Calculated properties

a (001)-oriented SmPd5As surface [P4/mmm] (sites: 1) was studied in RPA, on RPBE's structures, where its RPA adsorption energy of O equals 1.49 eV, its CO adsorption energy (RPA) equals -0.82 eV and its atomic oxygen adsorption energy minus CO adsorption energy within the random-phase approximation (RPA) equals 2.31 eV.